Simulation summary

| Compound | Space group | System | Functional | Remark | Result |
|---|---|---|---|---|---|
| F/H-terminated GaN(10-10) (one F per surface Ga, one H per surface N) | - | etch step *NH + HF(g) → F (on 1 Ga) + *NH-H (HF splitting its H-F bond), A_cell = 0.99 nm² | HSE06-D3(BJ)//r2SCAN+rVV10 | not checked against measurements | E(TS) − E(adsorbed reactants) 1.86 eV; ETS (relative to separated reactants) 1.32 eV; reverse barrier 0.40 eV |
| the first transition state in the aqueous cleavage of the In-O bond of In(OH)2(H2O)-OIn(OH)2(H2O) (a cluster model of In2O3) by NH3 | - | 3 further explicit waters, etchant at 1 mol/L, a path on which the metal first binds the new group; at this point: In-N forms | ωB97M-V/SMD//B3LYP-D4 | - | WBI(In–O_leaving) 0.40; IAO charge on the central In atom 1.58 e; IAO-derived partial atomic charge on the O being displaced -0.90 e; Wiberg bond index of the forming In–N bond 0.10 |
| Ta at the (21-31) twin boundary in hcp Ru | - | one solute per 0.93 nm² of boundary area | r2SCAN meta-GGA | only its sign was checked against measurements; the host has moments that may be an artifact | Δ(2γ_int) per solute atom in the Rice-Wang model, solute at its most stable site on either fracture surface (negative = embrittling) 0.04 eV; segregation-induced change in ideal work of fracture per unit area, solute at its most stable site on either fracture surface 0.01 J/m2 |
| YAG (Y3Al5O12) | - | P_i | r2SCAN meta-GGA | - | nearest-neighbour distance dNN of P (neighbour: O), charge +5 1.52 Å; nearest-neighbour distance dNN of P (neighbour: O), charge +3 1.58 Å; nearest-neighbour distance dNN of P (neighbour: O), charge +1 1.62 Å; nearest-neighbour distance dNN of P (neighbour: O), charge -1 1.83 Å |
| 3-atom Cu cluster on H-covered Si(100)-(2×1), each dimer atom bearing one H | - | - | r2SCAN+rVV10 | this method missed its lab check; reactions weren't searched for, so a lower one may exist | energy of the surface-bond-breaking configuration relative to the lowest-energy intact configuration -0.58 eV |
| polar orthorhombic (Pca21) Hf0.5Zr0.5O2 with Ge on 6.25% of the cation sites | - | (111) film at +2% biaxial strain, one quasi-random Hf15Zr15Ge2O64 cell, single domain, axis 1 the long one and 3 along the polarization as counted from fluorite | r2SCAN+rVV10 | not checked against measurements; functionals disagree widely | piezoelectric modulus d33,f of a laterally clamped film along the surface normal -0.51 pm/V |
| breakup of surface-bound CH3CHCH into surface-bound CH3CCH and H fragments on (021)-oriented, Si-terminated C49 TiSi2 (crystal axes chosen so that a < c < b) | - | - | rev-vdW-DF2 | not checked against measurements | ΔrE for separately adsorbed species 0.26 eV |
| homogeneous gas-phase silylation step IrCl(CO)3 + SiH4 → Ir(SiH3)(CO)3 + HCl | - | - | ωB97M-V//ωB97X-D3(BJ) | - | Eckart transmission coefficient for the highest-energy transition state at 100 °C 1.2; Eckart transmission coefficient for the highest-energy transition state at 200 °C 1.1; Eckart transmission coefficient for the highest-energy transition state at 300 °C 1.1; Eckart transmission coefficient for the highest-energy transition state at 400 °C 1.1 |
| gaseous SiFClBrI | - | name: bromochlorofluoroiodosilane | r2SCAN-D4//ωB97X-D3(BJ) | not checked against measurements | electron affinity E(optimized neutral) − E(optimized anion) 1.42 eV; anion vertical electron detachment energy (VEDE) 2.82 eV |
| Mg at the Σ5 (210)[001] symmetric tilt grain boundary in fcc Rh | - | one solute atom per 0.81 nm² | RPBE | only its sign in r2SCAN was checked against measurements | Δ(2γ_int) per solute atom in the Rice-Wang model, solute at its most stable site on either fracture surface (negative = embrittling) -0.51 eV |
| Mo(CH3)Cl3(ads) → MoCl3(ads) + CH3(ads) on Mo(110) | - | - | harmonic transition-state theory on rev-vdW-DF2 | this method missed its lab check on barriers; a bond is so stretched that an adsorbate may be little more than its pieces; further bonds break past the saddle | log10 of the forward rate constant in s⁻¹ at 200 °C 11.0; log10 of the forward rate constant in s⁻¹ at 300 °C 11.4; log10 of the forward rate constant in s⁻¹ at 400 °C 11.8 |
| the gas-phase dissociative electron attachment e⁻ + CH3OO → OCH3⁻ + O | - | parent molecule: methylperoxyl radical | ωB97M-V//ωB97X-D3(BJ) | not checked against measurements | thermodynamic threshold (T = 0 K) 1.16 eV |
| SiHCl3 on the Si-terminated (110) surface of Mo5Si3 | - | - | detailed balance with unit sticking on rev-vdW-DF2 | this method missed its lab check on binding energies | desorption rate constant at 200 °C, log10(k/s⁻¹) 12.2; desorption rate constant at 300 °C, log10(k/s⁻¹) 12.8; desorption rate constant at 400 °C, log10(k/s⁻¹) 13.1 |
| amorphous SiO2 with 4.1×10¹⁴ OH/cm² | - | reaction benzaldehyde → C7H6O* (in which the surface's O-Si bond parts), lateral cell area 1.45 nm², under 10 Pa of gas | transition-state theory on optB88-vdW//r2SCAN+rVV10 | r2SCAN+rVV10 missed its lab check on sticking probabilities; one patch of a glass that a learned potential made; the slab has a lower form | log10(r_net / s⁻¹) per site at 150 °C, competing reactions neglected -12.8; log10(r_net / s⁻¹) per site at 250 °C, competing reactions neglected -8.6; log10(r_net / s⁻¹) per site at 350 °C, competing reactions neglected -7.4; log10(r_net / s⁻¹) per site at 450 °C, competing reactions neglected -6.9 |
| native copper oxide modeled as Cu2O(100) with 5.6 bridging OH nm⁻² | - | full inhibitor layer of butanal (bound by butanal → C4H8O*), 1.43 nm² slab cell, inhibitor loading 5.6 molecules/nm² | HSE06-D3(BJ)//r2SCAN+rVV10 | r2SCAN+rVV10 missed its lab check on layers' densities and losses; sensitive to the site; this layer may not form | mean energy of reaction per molecule -0.35 eV; reaction energy of putting back the most weakly held molecule 0.23 eV |
| wurtzite AlN | P63mc | Ru on Al's site, with the pure elements as reservoirs | r2SCAN with HSE06 band edges | not checked against measurements | formation energy ΔEf with the Fermi level at the center of the bandgap 6.69 eV; most stable charge state with the Fermi level at midgap 1 e |
| 3-layer WSe2 with AbA BcB CaC stacking | - | stacking notation starts at the bottom, capitals mark anions | HSE06 on r2SCAN+rVV10 geometries | not checked against measurements | calculated band gap Eg 1.77 eV |
| single Sn adatom on freestanding single-layer h-BN with an B-centred tetravacancy (central B and its three neighbours removed) | - | - | RPBE on r2SCAN+rVV10 geometries | not checked against measurements; a trap on the path costs more to leave; assumes that the spin changes freely | barrier to cross the sheet from its landing position 1.68 eV |
| antipolar o-Hf0.5Zr0.5O2 (Pbca) with Ce substituted at 6.25% of the cation sites | - | lattice-matched to the polar phase's (111) plane under +2% biaxial strain, own minimum-energy orientation, cation disorder from a single Hf15Zr15Ce2O64 SQS | r2SCAN meta-GGA | not checked against measurements | shortest axis of the pseudocubic unit cell 5.111 Å; intermediate axis length of the pseudocubic unit cell 5.141 Å; length of the longest pseudocubic cell edge 5.312 Å |
| CH2N(CH2)CHCH* → CH2NCH2* + C2H2* on Ni-terminated δ-Ni2Si(100) (lattice parameters b < a < c) | - | - | harmonic transition-state theory on RPBE//rev-vdW-DF2 | - | log10 of the forward rate constant in s⁻¹ at 200 °C 5.5; log10 of the forward rate constant in s⁻¹ at 300 °C 7.0; log10 of the forward rate constant in s⁻¹ at 400 °C 8.1; log10 kb (s⁻¹ per site, unit coverages) at 300 °C 4.6 |
| polar orthorhombic (Pca21) HfO2 | - | clamped to the polar phase's (101) plane at +1% biaxial strain, in its own lowest orientation | HSE06 on r2SCAN+rVV10 geometries | not checked against measurements | ΔE vs. polar Pca21 film -0.4 meV per formula unit |
| ordered Hf0.5Zr0.5O2 | Pc | Ga_Hf, polar orthorhombic phase, Hf and Zr in alternate (001) planes, charge 0, spin 1/2, about C1 symmetry, nucleus: Hf with 7 O at 2.03 to 2.28 Å, 4.7 Å from the atom with the most spin | PBEsol on HSE06 geometries | a lower, rearranged state exists; the isotropic part lacks core polarization | isotropic hyperfine coupling constant of ¹⁷⁷Hf 1.61 MHz; ¹⁷⁷Hf anisotropic hyperfine parameter b (A∥ = a + 2b) 1.17 MHz |
| Cu self-adatom on Cu(111) with 25 at.% In in the outermost layer | - | - | transition-state theory on r2SCAN+rVV10 | not checked against measurements; the added element's arrangement is assumed; the prefactor is assumed, and may be tenfold off | surface exchange rate per path for the adatom at 25 °C 0.0090 s⁻¹; surface exchange rate per path for the adatom at 100 °C 7.4 s⁻¹; surface exchange rate per path for the adatom at 250 °C 16000 s⁻¹; surface exchange rate per path for the adatom at 400 °C 1.1e+06 s⁻¹ |
| polar orthorhombic ZrO2 (space group Pca2_1) with 3.12% of the cations replaced by La and 1.56% of the anions replaced by F | - | zero external stress, single Zr31LaO63F SQS cell, concerted ferroelectric switching via tetragonal geometry | GGA-PBEsol | the same calculation in r2SCAN+rVV10 missed its lab check; real films switch at far lower fields | forward-switching intrinsic Ec, from the steepest gradient of the energy–polarization path 9.6 MV/cm; Ec (intrinsic, max. path slope, backward) 9.7 MV/cm |
| Ti(C2H4)Br3* → TiBr3* + C2H4* step on the Al-terminated (110) facet of γ-TiAl | - | - | optB88-vdW//rev-vdW-DF2 | this method puts whole depositions too far uphill | ΔrE for separately adsorbed species 0.54 eV |
| solid Ga(C7H9O2)3 (C7H9O2 has SMILES CC(=O)C1=C([O-])CCC1) | - | molecular crystal, P21/c symmetry, primitive-cell Z = 4, hypothetical structure with the Al analogue as template | rev-vdW-DF2 | - | average gallium–oxygen bond length 1.987 Å; shortest intermolecular d(C···H) 2.50 Å; shortest intermolecular d(O···H) 2.28 Å; minimum intermolecular H–H distance 2.15 Å |
| a shorted capacitor of polar (Pca21) Hf0.5Zr0.5O2 (111) between Ru(0001) electrodes | - | 4 cation planes thick, ordered alloy, hcp Ru strained to fit the film, abrupt single-domain model, polarization counted from cubic fluorite, planes counted from the interface that the polarization points away from | r2SCAN+rVV10 | not checked against measurements | DOS at the Fermi level in cation layer 1 0.091 per eV per cation; DOS at the Fermi level in cation layer 2 0.0057 per eV per cation; DOS at the Fermi level in cation layer 3 0.0066 per eV per cation; DOS at the Fermi level in cation layer 4 0.13 per eV per cation |
| glassy In2O3 | - | O atom (bonded to 4 In; 2.91 Å from the defect) at interstitial H (charge -1; as H on metal; nearest metals In at 1.8 Å, In at 2.0 Å, In at 3.1 Å, In at 3.4 Å and In at 3.4 Å) | HSE06 on r2SCAN geometries | such values missed their lab check; a learned potential made the glass; usually not the lowest form at this charge; includes a lasting rearrangement of the glass | nuclear quadrupole coupling constant C_Q of ¹⁷O 2.57 MHz |
| hydrogen interstitial defect in amorphous In-Ga-Zn oxide of metal composition In:Ga:Zn = 2:2:1 | - | model 5 (168 atoms/cell) | HSE06 (relaxed in HSE06) + transition-state theory with r2SCAN prefactors | a learned potential made the glass; the activation energy is too high, to judge by measurements | diffusion activation energy of the defect (charge state +1, 100–400 °C) 1.26 eV; Arrhenius pre-exponential of the diffusivity as log10(D0 in cm²/s), q = +1, T = 100–400 °C -0.8 |
| SrTiO3 (perovskite, 4 f.u. cell, 1 La in place of Sr, 1 N in place of O) | - | lowest-energy config. found, stress = 0, SG P1, pseudocubic a ≤ b ≤ c | DFT-LDA | the same calculation in PBEsol on the r2SCAN+rVV10 structure missed its lab check | optical relative permittivity parallel to a 6.56; high-frequency relative permittivity ε∞ in the b direction 6.55; ε∞ along c 7.60 |
| low-density a-InGaZnO4 (ρ = 4.75 g/cm³) | - | Zn atom (bonded to 4 O; 2.44 Å from the defect) at interstitial H (charge -1; as a hydroxyl; nearest metals Zn at 2.4 Å, In at 2.5 Å, Zn at 2.5 Å, Zn at 2.9 Å and Ga at 3.1 Å) | r2SCAN meta-GGA | not checked against measurements; a learned potential made the glass; metals trap two of the electrons, and in HSE06 such forms are almost never as stable as charge +1; without the cell's charged background, about 0.2 eV higher per unit of positive charge; with the core hole its sign may differ | Zn 1s binding energy shift without final-state effects, relative to the Zn average in the defect-free film -0.01 eV; Zn 1s binding energy shift in the initial-state approximation, relative to the same atom without the defect 0.34 eV |
| missing O atom with 2 H atoms added, near the boundary of amorphous Al2O3 on amorphous InGaZnO4 | - | d_int = 6.4 Å (in a-InGaZnO4, from interface #1) | HSE06 hybrid DFT | one site in one model; the passivant doesn't stay bonded at the defect; its depth differs with its charge | spin-only total magnetic moment of the supercell, charge state +4 0.00 μB |